Computed values

[PBEsol] Ti₂TaNbCu₈ (C2/m) (remark: doubtful: it relaxed to a cell whose proportions differ from the given one's by over 8%): formation energy = -0.1 eV/atom
[SOGGA11] Y₂Hf₂GeSi (P4mm): formation energy = -0.8 eV/atom
[HSE06] HfAu2In (P4/mmm): formation energy = -0.4 eV/atom
[PBEsol] K2PbSnAs2 (P3m1): formation energy = -0.4 eV/atom
[PBEsol] HfO₂ (Pbcn): formation energy = -3.5 eV/atom [experiment: HfO2 (phase not stated): formation enthalpy = -1140 kJ/mol (298 K)]
[PET-OMat-S (machine-learned potential)] AlBr2I (P63/mmc): formation energy = -0.5 eV/atom
[r2SCAN] ordered BaGa₀.₅Al₃.₅ (P4̄m2): formation energy = -0.3 eV/atom
[PBEsol] AlBF₄ (I4̄2m): formation energy = -2.3 eV/atom
[LDA] CaCuTeF (P4/nmm): formation energy = -2.1 eV/atom
[r2SCAN] TaRhPtMn (I4̄m2): formation energy = -0.6 eV/atom
[RPA@r²SCAN] B₂Al₂NAs₂P (P1): formation energy = -0.4 eV/atom
[MS-PBEl] GeTe₃ (P4/mmm): formation energy = 0.0 eV/atom
[PBEsol] Ga4SnSb2Te (I-42m): formation energy = -0.1 eV/atom
[HSE06] ZrGe₂ (Fddd): formation energy = -0.6 eV/atom
[r2SCAN] Al2Ga2As3Sb (Amm2): formation energy = -0.4 eV/atom
[PBEsol] Nb3Mo4Cu (I4/mmm): formation energy = 0.1 eV/atom